Simulation summary

| Formula | System | Functional | Remark | Result |
|---|---|---|---|---|
| the gas-phase dissociation GeF2(OH)2⁻ → GeF(OH)2 + F⁻ | - | ωB97M-V//ωB97X-D3(BJ) | not checked against measurements | 0 K dissociation energy 2.79 eV |
| hydroxylated tetragonal SrTiO3(001), SrO-ended, with 3.3 OH that bridge two Sr and 3.3 lattice OH per nm² | etch step *Sr + *OH + HBr(g) → *Sr-Br + H2O(g) (HBr turning OH into H2O, with its Br going to Sr), surface area of 1.21 nm² per cell | HSE06-D3(BJ)//r²SCAN+rVV10 | not checked against measurements; no saddle was found; the surface is metastable, as it has a lower form | max_(i<j) (E_j − E_i) along the reaction path, including desorption 0.57 eV |
| gas-phase reaction GeMe3(CH2Ph) → GeMe3 + CH2Ph | - | a collision-limit estimate on ωB97M-V//PBE0-D3(BJ) | not checked against measurements | log₁₀ of the upper-bound high-pressure-limit rate coefficient in s⁻¹ at 200 °C -12.3; log₁₀ of the upper-bound high-pressure-limit rate coefficient in s⁻¹ at 300 °C -6.7; log₁₀ of the upper-bound high-pressure-limit rate coefficient in s⁻¹ at 400 °C -2.8 |
| free-standing (001) slab of polar orthorhombic (Pca21) ZrO2 with 6 cation layers | slab at +3% equibiaxial strain, polar axis along [001], coverage of 1 OH⁻ (positive face) and 1 H⁺ (negative face) per 28 Å² | r²SCAN+rVV10 | not checked against measurements; sensitive to the arrangement of H; the k-mesh can miss a band edge | E_vac − E_CBM(bulk) at the positive polar face 2.42 eV; EA (bulk band edge, negative polar face) 1.93 eV |